ωB97M-V//r2SCAN+rVV10 predicts that MoOF4 adsorbed on amorphous Ta2O5 with 4.7 OH per nm² (1.27 nm² cell) (remark: not checked against measurements; includes a surface proton's move; one patch of a glass that a learned potential made; the slab has a lower form) has an E_ads of the molecule (negative = bound) of -1.68 eV.